DFT results

Au-doped Σ5 (310)[001] symmetric tilt grain boundary of bcc Mo, energetically preferred site, 0.78 nm² of boundary area per solute atom by r2SCAN -> minimum Au-Mo distance from the solute 2.66 angstrom, Bader charge of the gold solute -1.06 e, V_Vor(Au solute) 18.0 Å^3